1. fluorinated wurtzite ZnO (10-10) surface with an F coverage of 11.9 nm⁻², reaction Zn* + F* + H2(g) → ZnH* + HF(g) at a top Zn atom (originally bonded to 4 F and 1 O), 1.34 nm² cell: r2SCAN+rVV10 (remark: not checked against measurements; a state may be metastable; the surface is metastable, as it has a lower form) reaction energy of the ligand's uptake 1.10 eV
2. surface reaction cyclo[CH(SiI)CHCHCHCH]* → cyclo[CH(Si)CHCHCHCH]* + I* on a CsCl-type RuSi(110) surface terminated by both Ru and Si: optB88-vdW//rev-vdW-DF2 (remark: the same calculation in rev-vdW-DF2 missed its lab check; close to its periodic image, so may depend on the cell's size; the barrier may be far too high, as the path may not begin at the reactant's lowest pose; DFT didn't follow the whole path) activation barrier from the adsorbed reactant 0.43 eV
3. Rh interstitial in a-Ta36Si14N50, relaxed from the largest voids, mean over sites: r²SCAN (remark: not checked against measurements; a learned potential made the glass; the glass settled further at some sites) solution energy (against bulk Rh) -0.17 eV
4. cleavage of the Fe(CO)2–CO bond in gas-phase Fe(CO)3: B2GP-PLYP-D3(BJ)//ωB97X-D3(BJ) (remark: not checked against measurements; spin-contaminated) bond dissociation energy at 0 K 1.34 eV
5. bimolecular oxidative-addition reaction between Mo(CO)5(g) and CH3OH(g) producing MoH(CH3O)(CO)5(g): ωB97X-D3(BJ) reaction entropy at 298 K and 1 bar -148.2 J/(mol K), zero-point contribution to the reaction enthalpy -7.6 kJ/mol
6. Cu in place of one Al atom 4.2 Å below the Al/Ru-terminated RuAl(110) surface: r2SCAN+rVV10 on rescaled rev-vdW-DF2 geometries (remark: the same calculation in rev-vdW-DF2 missed its lab check on pure metals; the slab may have a lower magnetic state) substitution energy (Cu taken from solid Cu, Al returned to solid Al) 2.34 eV
7. single Ni atom on unsupported pristine trigonal-prismatic (1H) monolayer WSe2 at 2% equibiaxial tensile strain, where it lands: r2SCAN+rVV10 Bader charge of Ni -0.11 e, Hirshfeld moment of Ni 0.00 μB, net spin moment 0 μB, shortest Ni-Se distance 2.29 Å, shortest Ni-W distance 2.33 Å
8. an O vacancy near the interface of amorphous Al2O3 on amorphous InGaZn4O7, 3.7 Å into the amorphous InGaZn4O7 from interface 1, at a site bonded to 1 In + 3 Zn: HSE06 (remark: one site in one model) net spin moment (charge state +2) 0.00 μB, shortest distance across the vacancy, Zn-Zn (charge state +2) 3.40 Å
9. non-crystalline InGaZnO4 formed by cooling at 270 kelvin per picosecond, O atom (neighbours Ga at 1.90 Å (which has 3 O), Zn at 1.97 Å (5 O), Ga at 2.02 Å (4 O), In at 2.19 Å (6 O); 3.03 Å from the defect) at an O vacancy (charge +1; the missing O was bonded to 2 In and 1 Ga; nearest metals Ga at 1.8 Å, In at 2.0 Å, In at 2.5 Å, Ga at 3.5 Å and In at 3.5 Å): r²SCAN (remark: a learned potential made the glass; this form is never the stable one in HSE06) net s spin on the atom (in its PAW sphere) 0.005 electrons, net p spin on the atom (in its PAW sphere) 0.043 electrons
10. monoclinic ZrO2(-111), hydroxylated (4.5 bridging OH per nm²), reaction O-H* + MoCl5 → O-MoCl4* + HCl at a full inhibitor layer of aniline (bound by aniline + OH* → C6H6N* + H2O; 2.3 per nm²), less one molecule per cell,, 1.33 nm² cell: rev-vdW-DF2//r2SCAN+rVV10 (remark: not checked against measurements) reaction energy (from the separated reactants to the adsorbed products) -2.50 eV, reaction energy (from the separated reactants to the separated products) -2.00 eV
11. a-Ga-Zn-O (cation ratio Ga:Zn = 1:1), O atom (bonded to 1 Ga and 2 Zn at 1.85 to 1.94 Å), defect-free, quenched sample 1: LAK on r2SCAN geometries (remark: such values missed their lab check; a learned potential made the glass) quadrupole coupling C_Q of ¹⁷O -3.99 MHz
12. the gas-phase dissociative electron attachment e⁻ + GaMe(vinyl) → GaMe + C2H3⁻: ωB97M-V//ωB97X-D3(BJ) (remark: not checked against measurements) thermochemical threshold energy at 0 K 1.01 eV